Simulation summary

We ran harmonic transition-state theory on RPBE//rev-vdW-DF2 on the reaction SiH(CH3)3* → SiH(CH3)2* + CH3* on Mo(110) precovered with 5.3 Br per nm² (1.12 nm² cell) (remark: the layer rearranges into a higher form than its reference, and a lower one may exist; any barrier to entering the layer is left out; only an estimate, as no saddle converged; may be too fast, as any rise to the separated fragments isn't counted) and found that its log10 of the unblocked reaction probability per gas-surface encounter at 300 °C (no blocking by the layer) is -22.9.
When N2H4* → NH2NH* + H* on Ru(0001) with 1.9 chd per nm² (1.59 nm² cell, chd: 1,3-cyclohexadiene) is calculated with harmonic transition-state theory on RPBE//rev-vdW-DF2 (remark: any barrier to entering the layer is left out), the log10 of the unblocked reaction probability per gas-surface encounter at 300 °C (no blocking by the layer) is -7.3.